freestanding (001)-oriented ZrO2 thin film 4 cation layers thick, cut from the ferroelectric orthorhombic Pca2_1 phase, polar axis c, with 1 × (F⁻ added on the positive face and O replaced by F on the negative face) per 27 Å² cell
functional: r2SCAN+rVV10
remark: not checked against measurements
average metal–fluorine bond distance for F bonded to 2 cations at the negatively poled surface: 2.16 angstrom
mean Bader charge q_B of fluorine with 2 cation neighbours at the negatively polarised face: -0.77 e
average metal–oxygen bond distance for O bonded to 2 cations at the negatively poled surface: 1.99 angstrom
mean Bader charge q_B of oxygen with 2 cation neighbours at the negatively polarised face: -1.20 e
average metal–oxygen bond distance for O bonded to 3 cations at the negatively poled surface: 2.18 angstrom
mean Bader charge q_B of oxygen with 3 cation neighbours at the negatively polarised face: -1.35 e

an isolated pair of neutral He and Se atoms, lowest electronic state found
functional: scalar-relativistic r2SCAN
ε_HOMO(R = 2.2 Å): -5.88 eV
ε_HOMO(R = 2.4 Å): -5.91 eV
ε_HOMO(R = 2.6 Å): -5.93 eV
ε_HOMO(R = 2.8 Å): -5.95 eV

reaction Ta((CH3)3CN)(NH2)* → Ta((CH3)3CNH)(NH)* on N-terminated ε-TaN(10-11)
functional: RPBE//rev-vdW-DF2
activation energy (E_a) relative to the adsorbed reactant state: 2.11 eV

atomic O adsorbate on Ge(111) capped with one Cl per top Ge atom, coverage 0.80 per nm²
functional: HSE06-D3//r2SCAN+rVV10
remark: not checked against measurements; a bond of the surface opens
electronic adsorption energy ΔE_ads, exothermic negative: -4.08 eV
adsorption energy relative to ½ O2: -1.37 eV

O vacancy in the near-interface region of SiO2 on polar-face 4H-SiC, 5.3 Å into the amorphous SiO2 from interface 2, the C face, (000-1), of 4H-SiC against SiO2, at a site bonded to 2 Si
functional: HISS
remark: one site in one model; the same calculation in HSE06 missed its lab check
effective U for charge state +1: -1.15 eV

otherwise hydrogen-terminated Si(001) 2x1 surface with non-rebonded SB-type steps, reaction AsH3(g) → AsH2* + H* (dissociative adsorption) at two neighbouring atoms of a step's edge (bare Si and bare Si), 4.73 nm² cell
functional: RPBE//r2SCAN+rVV10
remark: not checked against measurements
E_ads before reaction (negative = bound): -0.06 eV
product energy referenced to the separated reactants: -1.95 eV

the aqueous cleavage of the B-O bond of B(OH)2-OSi(OH)3 (a cluster model of borosilicate glass) by acid hydrolysis with H3O⁺, no further explicit waters, etchant at 1 mol/L, associative path
functional: ωB97M-V/SMD//B3LYP-D4
remark: this method missed its lab check; with so few waters the separated reactants lie too high, so the etchant seems too reactive
electronic energy of the reactant complex relative to the isolated reactants: -48.4 kJ/mol
electronic energy change from the separated reactants to the first transition state (forming the B-O bond): 27.6 kJ/mol
relative electronic energy of the adduct intermediate (separated reactants set to zero): 10.3 kJ/mol
ΔE(TS2, B–O cleavage) relative to separated reactants: 11.9 kJ/mol
E_elec(PC) rel. to isolated reactants: -20.9 kJ/mol

a-SiO2 with an OH site density of 4.1 sites/nm², reaction O-H* + Hf(NO3)4 → O-Hf(NO3)3* + HNO3 at a full inhibitor layer of acetic acid (bound by AcOH + OH* → C2H3O2* + H2O; 3.4 per nm²), 1.45 nm² cell, gas at 10 Pa
functional: transition-state theory on HSE06-D3(BJ)//r2SCAN+rVV10
remark: not checked against measurements; one patch of a glass that a learned potential made; the slab has a lower form; with estimated vibrations
Arrhenius activation energy E_a with the adsorbed state as initial state, T = 250 °C: 1.80 eV
log10 of the forward rate constant from the adsorbed state (s⁻¹) at 250 °C: -4.2
log10(k_rev/s⁻¹) at 250 °C: 12.2
lg of the reactive collision probability at the surface at 250 °C: -12.4

bare α-Al2O3(0001) slab, ordered monolayer of the carboxylic acid C3H6O2 (R-COOH → RCOO* + H*, R = ethyl, H* on a surface anion), 3.41 molecules per nm², 2 per cell
functional: r2SCAN+rVV10 on rev-vdW-DF2 geometries
remark: not checked against measurements; a surface atom has sunk, which raises the work function, and another form may be as low
ΔE_rxn per molecule (vs uncoated surface + gas, negative if favourable): -2.54 eV

amorphous indium gallium zinc oxide with an atomic ratio of In:Ga:Zn = 1:3:6, O atom (bonded to 1 In and 2 Ga; 2.60 Å from the defect) at interstitial H (charge -1; as H on metal; nearest metals Zn at 1.6 Å, Zn at 1.7 Å, Ga at 2.3 Å, Zn at 2.8 Å and In at 3.1 Å)
functional: r2SCAN
remark: such values missed their lab check; a learned potential made the glass; usually not the lowest form at this charge
¹⁷O quadrupole coupling C_Q (eQV_zz/h): 5.36 MHz
EFG tensor asymmetry: 0.31

product complex of the gas-phase protolysis Mo(CH2CHCH2)Cp(CO)2 + HI → MoCpI(CO)2 + CH3CHCH2, singlet
functional: ωB97X-D3(BJ)
length of the Mo–C bond that is cleaved in the reaction: 2.28 angstrom
Mo-C Mayer bond order (bond broken by the reaction): 1.25
length of the H–I bond that is cleaved in the reaction: 5.04 angstrom
H-I Mayer bond order (bond broken by the reaction): 0.00
distance between the Mo and I atoms that become bonded in the reaction: 2.81 angstrom
MBO of the Mo–I bond that forms in the reaction: 0.91

amorphous indium gallium zinc oxide with an atomic ratio of In:Ga:Zn = 2:1:2, Zn atom (neighbours O at 1.89, 1.90 and 1.97 Å; nearest metal Ga at 2.89 Å; 2.1 Å from the defect) at an O vacancy (charge +1; the missing O was bonded to 1 In, 1 Ga and 1 Zn; nearest metals Ga at 1.9 Å, Zn at 2.1 Å, Zn at 2.6 Å, In at 3.0 Å and Ga at 3.7 Å)
functional: HSE06 on r2SCAN geometries
remark: not checked against measurements; a learned potential made the glass; the isotropic part lacks core polarization; this form is never the stable one in HSE06
A_iso(⁶⁷Zn): 108 MHz
smallest-magnitude principal component of the zinc-67 hyperfine interaction: 97.0 MHz
principal ⁶⁷Zn HFCC (middle in magnitude): 100 MHz
zinc-67 principal hyperfine parameter A of largest magnitude: 125 MHz

H_i point defect near the interface of a-Al2O3 on a-In3GaZn2O8, 3.3 Å into the amorphous In3GaZn2O8 from interface 2, bonded to 1 O at charge +1, bonded to 1 In + 1 Zn at charge -1
functional: HSE06
remark: one site in one model; one charge is only metastable; the glass itself may hold the carrier; this method missed its lab check; includes rebonding
total mass-weighted displacement, +1/-1: 18.2 amu^½ Å

baddeleyite-type HfO2, Al substituting for Hf (AlHf), net spin 2 μB at charge +1 and 1 μB at charge 0
functional: HISS
remark: the same atoms are lower as another defect; the host itself traps this carrier about as well; this method missed its lab check
trap level E_t − E_v (+1/0): 0.96 eV
trap depth E_c − E_t (+1/0): 5.61 eV

clean Si(001)-(2×1), reaction SiHCl(g) → SiHCl* (addition to dangling bonds; the Si atom bridges the two sites) at neighbouring atoms of two dimers in one row (bare Ge and bare Ge), 2.36 nm² cell
functional: RPBE//r2SCAN+rVV10
remark: not checked against measurements; a state with two lone dangling bonds may have a lower, spin-polarized form
product energy referenced to the separated reactants: -1.82 eV

gas-phase electron-impact dissociative ionization MoO2Cl(OH) + e⁻ → OH⁺ + MoO2Cl + 2e⁻
functional: PBE0-D3(BJ)//ωB97X-D3(BJ)
remark: not checked against measurements
E_th (thermochemical, 0 K): 17.47 eV

hydrogenated amorphous silicon carbonitride (a-SiCN:H, 39 at.% H, Si36N22C28H54 cell), reaction Si-N + HCl → Si-Cl + H-N of one molecule with one Si-N bond, at one 1.77 Å bond picked as typical, with the attacked Si bonded to 1 N and 3 C, and the leaving N to 3 Si at angles of 113° and 119° to the bond
functional: r2SCAN+rVV10
remark: the glass is a bond-switching model
zero-point correction ΔE_ZPE for the intact molecule adjacent to the bond before reaction (vs. isolated molecule and pristine glass): 0.03 eV
ΔE_ZPE for the reaction (starting from the free gas and the empty glass): 0.14 eV

bare TiN(100), surface Ti atom (bonded to 5 N, and to O of the adsorbate; 0.1 Å below the adsorbate-free surface's top heavy atom; one of 4 alike) beside intact adsorbed Mo(CO)6, coverage 0.86 per nm²
functional: PBEsol ΔSCF on r2SCAN+rVV10 geometries
remark: its lab check passed, but had no case like this; its calibration, in a metal, may not carry over
Ti 2p3/2 XPS peak position on a Fermi-referenced binding-energy scale calibrated with one measured line: 454.92 eV

beta-Si3N4 (0001) surface, 6.0 NH2/nm² + 6.0 NH/nm², reaction N-H* + SiH2(NEt2)2 → N-SiH2(NEt2)* + HNEt2 (first ligand exchange), 1.50 nm² cell
functional: transition-state theory on r2SCAN+rVV10
remark: this method missed its lab check on barriers
log₁₀ of the first-order rate constant for reaction from the adsorbed state, in s⁻¹, at 100 °C: -2.9
log₁₀ of the first-order rate constant for reaction from the adsorbed state, in s⁻¹, at 200 °C: 0.2
log₁₀ of the first-order rate constant for reaction from the adsorbed state, in s⁻¹, at 300 °C: 2.2
log₁₀ of the first-order rate constant for reaction from the adsorbed state, in s⁻¹, at 400 °C: 3.6

an adlayer of NH on Si-terminated TaSi2(10-12), 1.53 nm² cell
functional: rev-vdW-DF2
remark: the surface itself rearranges
electron work function at a surface coverage of 17.7 nm⁻²: 4.32 eV
adsorbate Bader charge, averaged over the adlayer, at 17.7 adsorbates/nm²: -1.41 e

CH3CH(CH2)OH* → CH3C(CH2)OH* + H* on Ir(111)
functional: r2SCAN+rVV10//rev-vdW-DF2
remark: the same calculation in rev-vdW-DF2 missed its lab check
activation energy (E_a) relative to the adsorbed reactant state: 0.51 eV

reaction RuCp2* → Ru(Cp)* + (Cp)* on Ru(0001) precovered with 1.3 (Cp) per nm², 1.59 nm² cell
functional: harmonic transition-state theory on r2SCAN+rVV10//rev-vdW-DF2
remark: the same calculation in rev-vdW-DF2 missed its lab check on clean surfaces' barriers; DFT didn't follow the whole path; may be too fast, as any rise to the separated fragments isn't counted
log10 of the forward rate constant in s⁻¹ at 200 °C: 0.4
log10 of the forward rate constant in s⁻¹ at 300 °C: 2.5
log10 of the forward rate constant in s⁻¹ at 400 °C: 4.0
log10 of the reactive uptake coefficient at 300 °C, excluding site blocking by the layer: -6.3

gas-phase formation of Ir(HCOO)F5 and HF from IrF6 and HCOOH by protonolysis
functional: r2SCAN-D4//ωB97X-D3(BJ)
remark: the same calculation in ωB97M-V missed its lab check on transition metals' reaction enthalpies; strong spin-orbit coupling is left out
heat of reaction ΔH at 298 K: 44.8 kJ/mol

reduced-density amorphous InGaZnO4 (ρ = 5.53 g cm⁻³), Ga atom (bonded to 4 O at 1.82 to 1.88 Å), defect-free, quenched sample 4
functional: r2SCAN
remark: such values missed their lab check; a learned potential made the glass
⁷¹Ga QCC (C_Q): 25.4 MHz
EFG tensor asymmetry: 0.54

reaction Hf(N(CH3)2)2N* + H* → Hf(N(CH3)2)N* + HN(CH3)2* on Hf/N-terminated HfN(100)
functional: harmonic transition-state theory on r2SCAN+rVV10//rev-vdW-DF2
remark: the same calculation in rev-vdW-DF2 missed its lab check on barriers; the program warned about an electronic state; the saddle is only one stage's, and another may be higher; a much lower path may exist; DFT didn't follow the whole path
log10 of the forward rate constant in site⁻¹ s⁻¹ at 200 °C and unit coverages: -16.6
log10 of the forward rate constant in site⁻¹ s⁻¹ at 300 °C and unit coverages: -11.4
log10 of the forward rate constant in site⁻¹ s⁻¹ at 400 °C and unit coverages: -7.7
base-10 logarithm of the per-site reverse rate constant in s⁻¹ at 300 °C and unit coverages: 4.9

wurtzite BeO in P63mc, In on Be's site
functional: HSE06
closest indium–oxygen distance, charge state +1: 1.96 angstrom
magnitude of the In displacement from its lattice site for defect charge +1: 0.04 angstrom
closest indium–oxygen distance, charge state 0: 2.04 angstrom
magnitude of the In displacement from its lattice site for defect charge 0: 0.03 angstrom
closest indium–oxygen distance, charge state -1: 2.14 angstrom
magnitude of the In displacement from its lattice site for defect charge -1: 0.11 angstrom

rock-salt ZrC, r2SCAN structure
functional: PBEsol + Boltzmann transport with a constant mean free path
remark: the same calculation in r2SCAN missed its lab check; the mean Hall coefficient's sign depends on the scattering that is assumed
initial slope dρ_H/dB of the ordinary Hall resistivity at 295 K (negative if electron-like): -4.08 ×10⁻¹⁰ m³/C

surface reaction Al(N(CH3)2)_ad → Al_ad + N(CH3)2_ad on the (110) facet of W
functional: harmonic transition-state theory on optB88-vdW//rev-vdW-DF2
remark: the same calculation in rev-vdW-DF2 missed its lab check on barriers
log10 of the forward rate constant in s⁻¹ at 200 °C: 7.3
log10 of the forward rate constant in s⁻¹ at 300 °C: 8.3
log10 of the forward rate constant in s⁻¹ at 400 °C: 9.0
base-10 logarithm of the per-site reverse rate constant in s⁻¹ at 300 °C and unit coverages: 7.4

ZrCl4/hydroxylated bixbyite Y2O3(111), bridging OH density 3.1 nm⁻², coverage 0.52 per nm², reacted: split into ZrCl3 (on O and Y) and Cl (on Y), 1 Zr-Cl bond opened
functional: ωB97M-V//r2SCAN+rVV10
remark: not checked against measurements; other products may be lower
E_ads for reactive adsorption from the gas phase (negative if exothermic): -5.60 eV

gaseous Ge(SiMe3)Cl3, name: trichloro(trimethylsilyl)germane
functional: ωB97M-V//ωB97X-D3(BJ)
IP_vert: 9.90 eV

amorphous indium gallium zinc oxide with an atomic ratio of In:Ga:Zn = 1:1:2, Zn atom (bonded to 4 O; 2.59 Å from the defect) at an O vacancy (charge 0; the missing O was bonded to 2 In and 2 Zn; nearest metals Zn at 1.7 Å, In at 1.8 Å, In at 2.5 Å, Zn at 2.6 Å and Zn at 3.5 Å)
functional: HSE06 on r2SCAN geometries
remark: such values missed their lab check; a learned potential made the glass
⁶⁷Zn quadrupolar coupling constant C_Q: 22.6 MHz

Ni5Al3 in Cmmm, Cl substituting for Ni (ClNi), the 2a Ni site, with the a axis shorter than b
functional: r2SCAN + defect scattering theory
remark: not checked against measurements
direction-averaged residual resistivity per atomic percent in the dilute limit: 42.2 μΩ cm per at.%
specific residual resistivity along the a axis (dilute limit): 34.8 μΩ cm per at.%
Δρ_0,b/c in the dilute limit: 54.0 μΩ cm per at.%
out-of-plane (c-axis) residual resistivity per at.%, dilute limit: 37.7 μΩ cm per at.%